Calculated properties

Compound; Symmetry; System; Theory; Remark; Defect formation enthalpy ΔH_f [eV]
triclinic K4Na2Al2As3P; P1; neutral sodium vacancy defect, 24 atoms per supercell, pure elements as reference; PET-OMat-S (machine-learned potential); -; 1.2
triclinic CoNiSi4; P-1; neutral nickel-on-silicon antisite (next to 1 Co and 3 Ni), 36 atoms per supercell, pure elements as reference; DFT-PBE; doubtful: it includes the strain energy of another functional's geometry; 0.7
trigonal TiNi2Al3; P-3m1; neutral aluminum-on-nickel antisite, 24 atoms per supercell, pure elements as reference; DFT-PBE; -; 0.6
orthorhombic ordered Zr0.5Ti0.5Si; Pmn2_1; neutral nitrogen interstitial defect, 32 atoms per supercell, pure elements as reference; DFT (r2SCAN); doubtful: it includes the strain energy of another functional's geometry; 0.3
rhombohedral ordered AgCl0.5Br0.5; R-3m; neutral chlorine vacancy defect, biaxial ε_∥ = -1.5% in (0001) ({111} in cubic indices), 28 atoms/cell, μ_i from the pure elements; PET-OMAD-S (machine-learned potential); -; 2.5
triclinic SnPbSi10Ge12; P1; neutral silicon vacancy defect (site 5 of 10), 24 atoms per supercell, pure elements as reference; DFT (r2SCAN); -; 2.5
monoclinic ordered PtGe0.25Si0.75; Pm; neutral hydrogen interstitial defect, 32 atoms per supercell, pure elements as reference; r²SCAN+D3(BJ); doubtful: it includes the strain energy of another functional's geometry; 1.3
hexagonal NbTiS4; P-6m2; neutral sulfur vacancy defect (next to 3 Ti), 24 atoms per supercell, pure elements as reference; PBE+D3(BJ); -; 1.5
tetragonal Fe2Co2PtNi; P4mm; neutral cobalt vacancy defect (13-fold site), 24 atoms per supercell, pure elements as reference; DFT-PBE; -; 1.1
orthorhombic ordered Mg0.75Zn0.25O; Pmm2; neutral oxygen vacancy defect (site 1 of 4), +0.75% biaxial strain in the (010) plane (hexagonal {0001}), 32-atom supercell, referenced to the pure elements; MS2; doubtful: it includes the strain energy of another functional's geometry; 5.5
tetragonal WGe2; I4/mmm; neutral tungsten vacancy defect, 48-atom supercell, W-rich conditions; DFT (r2SCAN); -; 1.2
Mo2STe3; P3m1; neutral Te vacancy (site 2 of 3), 24-atom cell, from the pure elements; r²SCAN+rVV10; doubtful: it includes the strain energy of another functional's geometry; 2.9
rhombohedral SrSi2; R-3m; neutral strontium vacancy defect, 36-atom supercell, Si-rich conditions; vdW-DF-C09; -; 1.5
monoclinic In3Al2P4As; Cm; neutral indium vacancy defect (next to 1 As and 3 P), 30 atoms per supercell, pure elements as reference; DFT (LDA); doubtful; 3.6
TiOsP; P31m; neutral P vacancy (next to 3 Os and 6 Ti), 27-atom cell, from the pure elements; PET-MAD-S 1.6 (machine-learned potential); -; 3.8
orthorhombic ordered Sn0.125Si0.375Ge0.5; Pmm2; neutral tin-on-germanium antisite (next to 4 Si), 32 atoms per supercell, pure elements as reference; DFT-PBEsol; -; 0.3